{"compound": "CaAlInO4", "space_group": "P21/m", "method": "DFT-PBEsol", "mean electron effective mass [m_e]": 0.35}
{"compound": "PbSrSe2", "space_group": "R-3m, no. 166", "method": "DFT-r2SCAN", "mean electron effective mass [m_e]": 0.24}
{"compound": "AlFBrI", "space_group": "R3m", "method": "BEEF-vdW", "mean electron effective mass [m_e]": 0.96}
{"compound": "Ba2TiPtO6", "space_group": "Fm-3m", "method": "DFT-r2SCAN", "remark": "doubtful", "mean electron effective mass [m_e]": 0.39}
{"compound": "NbCs3SeTe3", "space_group": "R3m, no. 160", "method": "DFT-PBEsol", "mean electron effective mass [m_e]": 1.01}
{"compound": "lithium triniobate", "space_group": "Cm, no. 8", "method": "optB86b-vdW", "remark": "doubtful", "mean electron effective mass [m_e]": 2.90}
{"compound": "Mg3Te2Cl2", "space_group": "I213, no. 199", "method": "DFT-PBEsol", "mean electron effective mass [m_e]": 0.70}
{"compound": "InTl2KF4", "space_group": "Pm, no. 6", "method": "mBJ", "mean electron effective mass [m_e]": 1.08}
{"compound": "ZnCd2MgSe4", "space_group": "Cm, no. 8", "method": "DFT (LDA)", "mean electron effective mass [m_e]": 0.09}
{"compound": "Sb2S2Se", "space_group": "R3m, no. 160", "method": "rev-vdW-DF2", "remark": "doubtful: two programs disagree under rev-vdW-DF2", "mean electron effective mass [m_e]": 0.47}
{"compound": "CsY2TlS4", "space_group": "P-6m2", "method": "SCAN", "remark": "doubtful: the cell isn't fully relaxed", "mean electron effective mass [m_e]": 0.77}
{"compound": "CaRbCsH4", "space_group": "I4mm, no. 107", "method": "DFT-r2SCAN", "mean electron effective mass [m_e]": 0.77}
{"compound": "Zn4MgS4Te", "space_group": "R3m, no. 160", "method": "DFT-PBEsol", "remark": "doubtful: the gap is so narrow that the bands may be inverted", "mean electron effective mass [m_e]": 0.15}
{"compound": "Cu2LuLaO2Te2", "space_group": "P4mm, no. 99", "method": "DFT-PBEsol", "remark": "doubtful", "mean electron effective mass [m_e]": 1.79}
{"compound": "In3ScZn2O8", "space_group": "R-3m, no. 166", "method": "DFT-r2SCAN", "mean electron effective mass [m_e]": 0.26}
{"compound": "Li4Sr3SnGeN6", "space_group": "Cm", "method": "BEEF-vdW", "mean electron effective mass [m_e]": 0.28}
{"compound": "Zr2GeSnO8", "space_group": "I-4, no. 82", "method": "N12", "remark": "doubtful", "mean electron effective mass [m_e]": 0.76}
{"compound": "InSrBaAsO6", "space_group": "F-43m, no. 216", "method": "MS-B86bl", "remark": "doubtful: the gap is so narrow that the bands may be inverted", "mean electron effective mass [m_e]": 0.13}
{"compound": "SnMgCuNaSe4", "space_group": "I-4, no. 82", "method": "HISS", "mean electron effective mass [m_e]": 0.20}
{"compound": "Zn3Mg2STe4", "space_group": "R3m, no. 160", "method": "DFT-r2SCAN", "mean electron effective mass [m_e]": 0.16}
{"compound": "B3PAsSb", "space_group": "Cm", "method": "optPBE-vdW", "mean electron effective mass [m_e]": 0.31}
{"compound": "AgYTeSe", "space_group": "Cmm2, no. 35", "method": "r2SCAN+SOC", "mean electron effective mass [m_e]": 0.40}
{"compound": "Mn2GeSe4", "space_group": "I-42m, no. 121", "method": "DFT (LDA)", "mean electron effective mass [m_e]": 0.77}
{"compound": "Rb2LuGaBr5Cl", "space_group": "P1", "method": "DFT-PBEsol", "remark": "doubtful", "mean electron effective mass [m_e]": 0.55}